DFT (PBEsol) gives CuPdTe2 (space group P-3m1) a ρph(300 K) along the most conductive axis of 13.56 μΩ cm, a ρ_max/ρ_min over crystal directions of 1.01, a phonon contribution to the electrical resistivity at 77 K (Ziman formula) of 2.77 μΩ cm, a temperature coefficient of the phonon-limited resistivity at 300 K of 0.345 % per K, a Drude scattering time τ at 300 K of 7.9 fs and a DFT-PBEsol intraband plasma frequency of 6.74 eV.

Boltzmann equation in PET-MAD, on a structure that the potential relaxed and DFT didn't predicts that Sr2AlVO6 (space group Fm-3m) (temperature: 300, grain: 20) has a relative coherence contribution to the lattice thermal conductivity at 300 K (BTE, machine-learned potential) of 7.07 %, a proportion of heat-carrying phonon scattering due to 4-phonon interactions at 300 K (Peierls-Boltzmann equation, machine-learning force field) of 6.0 %, a MFP below which phonons contribute 50% of κ_lat at 300 K (ML potential, BTE) of 19.2 nm, a BTE-calculated a-axis lattice thermal conductivity κL at T = 300 K using a machine learning potential (MLP) of 9.93 W/mK, a lattice thermal conductivity along the b axis at 300 K from the Boltzmann transport equation with a machine-learning potential of 9.93 W/mK and a phonon thermal conductivity along the c axis at 300 K from the BTE with an ML potential of 9.93 W/mK.

a learned potential, in random cells that it relaxed and DFT didn't predicts that Sc2SiS (space group I4_1/amd) (pair: S Si) has an ordering energy from a machine-learning potential, with cells relaxed by the potential rather than by DFT of 30 meV atom⁻¹.

DFT (PBEsol) predicts that a (11-21)-oriented Hf4Be4AlGe3 surface (space group P-6m2) has a surface energy γ of 2.1 J m⁻².

r2SCAN+U predicts that CuNb2O6 (space group P21/c) has a ΔEf of -2.5 eV/atom.

HSE06 hybrid DFT gives TiNb3Te3I5 (space group Cm) a calculated smallest direct gap of 1.06 eV.

HSE06 hybrid DFT gives Zn3In2VO8F (space group Cmc2_1) a calculated smallest direct gap of 3.54 eV and a D_calc of 5.89 g/cm³.

r2SCAN+U gives ZnMo2O4 (space group Pnma) a lowest zone-center optical mode frequency found in either magnetic configuration of 81 cm⁻¹ and a zone-center phonon frequency shift due to spin-phonon coupling of 109 cm⁻¹.

r2SCAN+U with the gap of HSE06, with independent particles predicts that CrTi2V2O8 (space group P1) has an imaginary refractive index k of the film at 193 nm of 1.04 and a real part of the film's complex refractive index at 193 nm of 2.39.

r2SCAN meta-GGA gives V3MoN4 (space group P-6m2) a shear modulus of 269 GPa and a Young's modulus of elasticity of 647 GPa.

perturbation theory (r2SCAN) predicts that β-As2Te3 (space group R-3m) (temperature: 300, bands: hse06, carriers: holes, doping: 19) has a high-frequency dielectric constant used as input to AMSET of 49.4.

r2SCAN meta-GGA predicts that a (1 0 2)-oriented InGaN2 surface (space group I-42d) has a surface energy γ of 1.7 J m⁻².

HSE06, of the electrons alone, at long wavelengths predicts that HgTi3O7 (space group Cc) has an optical refractive index of 2.356 and a birefringence of 0.121.

r2SCANh, of the electrons alone, at long wavelengths predicts that NaAu3Ga2Al2S8 (space group Pbam) has an optical refractive index of 2.262 and a birefringence of 0.346.

r2SCAN+rVV10, from the elastic constants predicts that K3Na3Bi2 (space group P-4m2) has a longitudinal sound velocity vl (polycrystalline average) of 2.90 km/s, a polycrystalline shear wave velocity vs of 1.69 km/s and a θD from the elastic constants Cij of 174 K.

r2SCAN meta-GGA gives RbCo5S8 (space group C2/m) a cell volume per atom of 16 A^3/atom.